DFT results

When N-site C complexed with an O antisite on the N site (CN–ON) in sinoite (disilicon dinitride oxide) (charge +1, spin 1/2, about C1 symmetry, nucleus: Si with 1 O at 1.62 Å, 2 N at 1.71 to 1.73 Å and 1 C at 1.82 Å, 1.82 Å from the atom with the most spin) is calculated with HSE06 (remark: the isotropic part lacks core polarization), the isotropic ²⁹Si hyperfine parameter A_iso is 35.3 MHz and the silicon-29 dipolar hyperfine coupling constant (A∥ − A_iso)/2 is -0.97 MHz.